Calculated properties

Compound, Symmetry, System, Functional, ΔEf [eV atom⁻¹]
Cs2Se2O7, P21, -, r2SCAN meta-GGA, -1.21
Al2 Mo1 Te4, R3̄m, -, r²SCAN+rVV10, -0.25
Ga1 Nb1 O5 Sb1, P1̄, -, r²SCAN+rVV10, -2.23
B3 Re6 Zr1, P6₃mc, -, r2SCAN meta-GGA, -0.29
Ag2 Al1 Ge3 Sn3, Cmcm, -, r2SCAN meta-GGA, 0.05
Ir1 Ru1 Se6 Ta1, Pmn2₁, -, r2SCAN meta-GGA, -0.64
In2 Pb1 Se4, Pnma, -, r²SCAN+rVV10, -0.68
Bi5 Ni2 Sc1 Y2, I4̄2d, -, r²SCAN+rVV10, -0.42
Cl5 Ir1 Ni1, C2/m, -, r²SCAN+U+rVV10, -0.84
CuSeS3, P1, -, r²SCAN+rVV10, -0.09
As3 Mo2, C2/m, no spin, r²SCAN+rVV10, -0.14
Li1 O2 Ti1, Cm, -, r2SCAN meta-GGA, -2.85
La2 O5 V1, P2₁/c, -, r²SCAN+U, -3.40
Fe1 La1 O5 Sn1, P1̄, -, r²SCAN+U+rVV10, -2.48
Al1 B1 Mn1 O5, P1̄, -, r²SCAN+U, -2.58
Li6O2(O2), C2/m, -, r2SCAN meta-GGA, -1.77
ScIn3O6, P6/mmm, -, r2SCAN meta-GGA, -2.14
Cd2 O5 Zn3, Pmn2₁, -, r2SCAN meta-GGA, -1.46
Cu1 F5 K1 O1 V1, Cc, -, r²SCAN+U, -2.59
NdCuMnTe3, Cmcm, -, r2SCAN meta-GGA, -0.88
Mo1 O5 Zn2, P2₁/c, -, r2SCAN meta-GGA, -1.82
Ge1 Ta2 Te6, P1, -, r²SCAN+rVV10, -0.31
Nb8C, P21/m, -, r2SCAN meta-GGA, -0.17
N1 Sc3 Zr1, P2/m, -, r2SCAN meta-GGA, -0.85
Mg2 O8 V5, P4₂/mmc, -, r²SCAN+U, -2.43
O8 P2 V3, Cmce, -, r²SCAN+U, -2.45
Ba2 S5 Y2, P1̄, -, r2SCAN meta-GGA, -2.36
Be2 Co1, P6/mmm, -, r2SCAN meta-GGA, -0.20
Cs4MnFe3O8, C2, -, HSE06 hybrid DFT, -1.71
Bi2Co2O5, Iba2, -, r²SCAN+U+rVV10, -1.27
Ba1 Cr1 Hf1 O6, P2₁, -, r2SCAN meta-GGA, -2.90
Br6 Ge1 Hg1 Mo1, P1̄, -, r²SCAN+rVV10, -0.62